Calculated properties

B on Al's site next to Hf on Al's site in wurtzite AlN (space group P63mc) (charge 0, spin 1/2, about C1 symmetry, nucleus: N with 1 B at 1.58 Å, 2 Al at 1.94 to 1.95 Å and 1 Hf at 2.09 Å, 2.09 Å from the atom with the most spin) was studied in DD-PBE0 on HSE06 geometries, where its isotropic ¹⁴N hyperfine coupling a equals 18.4 MHz, its axial ¹⁴N hyperfine coupling b (A∥ = a + 2b) equals 1.77 MHz, its quadrupole coupling eQVzz/h of ¹⁴N equals -1.61 MHz and its net spin on the atom (in its Voronoi cell) equals 0.061 electrons.